DFT results

We ran PBEsol on Fe4Co4PtNi in Amm2 (at 15 GPa) and found that its cell volume per atom is 11 Å³/atom. When sodium bismuth titanate (NaBiTi2O6) in P4mm is calculated with PBEsol, the harmonic average of the effective mass of holes over crystal directions is 0.525 m₀. When LaCdPTe in R-3m is calculated with PBEsol (remark: without LO-TO splitting), the highest optical phonon frequency at Γ is 241 cm⁻¹. We ran vdW-DF on V2Ru in P-3m1 and found that its computed band-gap energy is 0.0 eV.